Computed values

- Gd3 Rb2 S6 Tl1 (#12): B1WC largest spin moment on one atom 6.847 μB
- Ag3 In1 (#194): HSE06 hybrid DFT calculated band gap 0.0 eV
- Li3 Zn1 (#139): HSE12 density of states within about 0.2 eV of the Fermi level 0.313 states/eV per atom, mean Fermi velocity 10.40 10⁵ m/s
- Al3 Ca3 Co1 Cu2 Sr3 (#8): SG4 volume 30 Å³/atom
- La1 Ni1 Pt1 Zn1 (#160): DFT (PBEsol) volume 19 Å³/atom
- Cd3 S2 Te4 Zn3 (#8), +0.5% biaxial strain parallel to (001): r2SCAN meta-GGA energy relative to the unstrained cell 0.415 meV/atom, mean in-plane stress, positive in tension 0.459 GPa
- Hg1 Pb1 S1 Se1 (#156): HSE06 hybrid DFT calculated band gap 1.5 eV
- Co3 Ni2 (#139): HSE06 hybrid DFT density of states within about 0.2 eV of the Fermi level 0.393 states/eV per atom, spin polarisation near the Fermi level -47.45 %, largest spin moment on one atom 2.217 μB